- pristine Mo(110), band of the antisymmetric N-H stretch of NH2 bonded to Mo and N (one mode per cell) at the reacting site after the step N2H4 → NHNH2* + H* (N2H4 dissociates at a bond to H), 1.1 nm² surface cell: PBEsol (remark: not checked against measurements; the product may have lower forms) infrared intensity per cell for polarization perpendicular to the surface 0.0 km/mol
- amorphous SiO2 with 4.1 OH per nm², band of the O-H stretch of OH bonded to Si (2 modes per cell) at the reacting site after the step O-H* + O-Ru(C5H5)* → (O)2Ru* + CpH (earlier: RuCp2 binds at O-H and loses Cp as CpH), 1.5 nm² cell: PBEsol (remark: not checked against measurements; one small patch, and a learned potential made the glass; the product may have lower forms) infrared intensity per cell for polarization perpendicular to the surface 40 km/mol